Computed values

Task: estimate the DFT-PBEsol result for a neutral missing Ti atom in pyrochlore Ti2La2O7 in Fd-3m (44 atoms per supercell).
Answer: net magnetic moment of the simulation cell (spin only) 4 μ_B and maximum spin magnetic moment on a single atom 0.375 μ_B

Task: estimate the SevenNet-0 (machine-learned potential) result for MgZnSiO4 in Imma.
Answer: volume 9.9 Å³/atom

Task: estimate the DFT-PBE result for ordered Ga0.5Al0.5N (11-20) in P3m1 (film thickness 7.9 Å).
Answer: E_vac − E_VBM 5.68 eV

Q: What does DFT-PBEsol give for PbTi3 (0001) in P6_3/mmc (film thickness 7.1 Å)?
A: The near-Fermi-level density of states (DOS, window half-width ≈ 0.2 eV) is 2.021 states/eV per atom.